We ran HSE on CaBPO5 (P3121) and found that its theoretical energy band gap is 7.38 eV.

When tricalcium diarsenide (P-3m1) is calculated with HSE, the theoretical energy band gap is 1.80 eV.

We ran HSE on ScFeCo2Sb2 (Pmn2_1) and found that its theoretical energy band gap is 0.00 eV.

When Y2IrAuAl4 (Amm2) is calculated with r²SCAN, the theoretical energy band gap is 0.00 eV.

When Ce3Tb5N8 (R-3m) is calculated with HSE (remark: 4f levels left out), the theoretical energy band gap is 0.00 eV.

When CaZnTeO5 (C2/c) is calculated with r²SCAN, the theoretical energy band gap is 2.65 eV.

We ran HSE on Bi2CuTaO6 (P2_1/c) and found that its theoretical energy band gap is 2.71 eV.

We ran HSE on C26H34N4O10 (P-1) and found that its theoretical energy band gap is 4.06 eV.

When Li2BeSiO4 (Pc) is calculated with HSE, the theoretical energy band gap is 8.04 eV.

We ran HSE on InVSe2 (P-6m2) and found that its theoretical energy band gap is 0.00 eV.

When Pd12CuAu6 (R-3) is calculated with r²SCAN, the theoretical energy band gap is 0.00 eV.

When FrIF6 (R-3) is calculated with r²SCAN, the theoretical energy band gap is 4.41 eV.

We ran HSE on C17H11NO4 (P-1) and found that its theoretical energy band gap is 3.98 eV.

When BaCrSe2 (P4/nmm) is calculated with HSE, the theoretical energy band gap is 0.78 eV.

We ran HSE on RbSrGeCl5 (C2/c) and found that its theoretical energy band gap is 4.89 eV.

We ran r²SCAN on PuAgGa (P-6m2) and found that its theoretical energy band gap is 0.00 eV.

When KEr(SeO4)2 (P-3) is calculated with HSE (remark: 4f levels left out), the theoretical energy band gap is 6.05 eV.

When Nb5AlAs2 (I4/mcm) is calculated with r²SCAN, the theoretical energy band gap is 0.00 eV.

We ran HSE on AgIn4AlSe8 (P-42m) and found that its theoretical energy band gap is 1.35 eV.

When LiZrCl4 (P2/m) is calculated with HSE, the theoretical energy band gap is 0.00 eV.

We ran GW (G0W0@r²SCAN) on lithium indium double molybdate (C2/c) and found that its theoretical energy band gap is 4.68 eV.

When Eu2GeI6 (P-31m) is calculated with HSE, the theoretical energy band gap is 2.99 eV.

We ran HSE on KRhHF6 (P1) and found that its theoretical energy band gap is 2.37 eV.

We ran HSE on NaLaUS4 (Imma) and found that its theoretical energy band gap is 2.36 eV.

When Rb2ReI2Br4 (I4/m) is calculated with HSE, the theoretical energy band gap is 2.72 eV.

We ran HSE on MgCrP2O7 (P21/c) and found that its theoretical energy band gap is 4.12 eV.

We ran HSE on CsVF4 (P2/c) and found that its theoretical energy band gap is 3.63 eV.

When NaMg2TiF8 (Cmmm) is calculated with HSE, the theoretical energy band gap is 3.35 eV.

When Ce3Au3Bi4 (I-43d) is calculated with HSE, the theoretical energy band gap is 0.83 eV.

We ran HSE on Fe4GeO8 (C2/m) and found that its theoretical energy band gap is 3.55 eV.

When La4PtN2Te2 (C2/m) is calculated with HSE, the theoretical energy band gap is 1.32 eV.

We ran HSE on VCrGa (P3m1) and found that its theoretical energy band gap is 0.00 eV.